Cs2Li3GaO4 (space group #72), (011) facet, top layer Li, then O, from the bulk band edges by DFT-HSE06 → electron affinity χ -1.31 eV
InIrSe3 (space group #148), (0001) facet, top layer half a layer of In, then 3 Se, from the bulk band edges by DFT-HSE06 → electron affinity χ 4.40 eV